Calculated properties

rev-vdW-DF2//r2SCAN+rVV10 predicts that (dimethylamino)dimethyl(octyl)silane adsorbed on NH2/NH-terminated amorphous Si3N4 (4.3 NH2/nm², 4.3 NH/nm²) (2.33 nm² cell) (remark: not checked against measurements; one patch of a glass that a learned potential made; the slab has a lower form) has an E_ads of the molecule (negative = bound) of -0.96 eV.

ωB97M-V//r2SCAN+rVV10 predicts that methoxytrimethylsilane adsorbed on amorphous SiO2 with 4.1 OH per nm² (1.45 nm² cell) (remark: not checked against measurements; one patch of a glass that a learned potential made; the slab has a lower form) has an E_ads of the molecule (negative = bound) of -1.09 eV.

optB88-vdW//r2SCAN+rVV10 predicts that (2,4-dimethylpentadienyl)(ethylcyclopentadienyl)ruthenium adsorbed on bare W(110) surface (1.13 nm² cell) (remark: not checked against measurements; crowded by its periodic images; the adsorbed molecule has a nearly broken bond) has an E_ads of the molecule (negative = bound) of -3.51 eV.

ωB97M-V//r2SCAN+rVV10 predicts that MoO2Cl2 adsorbed on a full inhibitor layer of butyltrihydroxysilane (bound by Si(nBu)(OH)3 + OH* → SiC4H11O3* + H2O; 3.6 per nm²), less one molecule per cell, on amorphous Al2O3 with 7.2 OH/nm² (1.11 nm² cell) (remark: not checked against measurements; one patch of a glass that a learned potential made; the reference layer relaxed to a lower form; the slab has a lower form) has an E_ads of the molecule (negative = bound) of -0.94 eV.

RPBE//r2SCAN+rVV10 predicts that isopropanol adsorbed on bare Cu(111) surface (0.88 nm² cell) (remark: not checked against measurements) has an E_ads of the molecule (negative = bound) of 0.23 eV.

optB88-vdW//r2SCAN+rVV10 predicts that H2O adsorbed on a full inhibitor layer of methoxytrimethylsilane (bound by SiMe3(OMe) → SiC4H11O* + ½ H2; 2.5 per nm²) on bare Ru(0001) surface (1.57 nm² cell) (remark: r2SCAN+rVV10 missed its lab check on layers' densities and losses; includes a rearrangement of the surface; some of the layer's molecules broke further as it was packed) has an E_ads of the molecule (negative = bound) of -0.43 eV.

rev-vdW-DF2//r2SCAN+rVV10 gives tetrakis(dimethylamido)hafnium adsorbed on a full inhibitor layer of 2,2,6,6-tetramethyl-3,5-heptanedione (enol) (bound by Hthd + OH* → C11H19O2* + H2O; 1.7 per nm²) on amorphous HfO2 with 6.7 OH/nm² (1.19 nm² cell) (remark: not checked against measurements; one patch of a glass that a learned potential made) an E_ads of the molecule (negative = bound) of -0.57 eV.

optB88-vdW//r2SCAN+rVV10 gives tricarbonyl(2,3-dimethylbutadiene)ruthenium adsorbed on clean TiN(100) surface (1.16 nm² cell) (remark: not checked against measurements) an E_ads of the molecule (negative = bound) of -1.52 eV.